compound, case, method, remark, share of the named motion in the band [%]
hydroxylated (101) face of α-cristobalite SiO₂ with 4.9 OH nm⁻² present as single silanols, "band of the symmetric Si-O stretch of O bonded to two Si (mixed with the Si-C stretch of CH2 bonded to C and Si; skeletal bend at Si bonded to C and three O; one mode per cell) at the reacting site after the step O-H* + Si(nPr)(OMe)3 → O-Si(nPr)(OMe)2* + MeOH, cell area 1.6 nm²", r2SCAN+rVV10, "the product may have lower forms; less sure, as it couples to atoms that were held", 33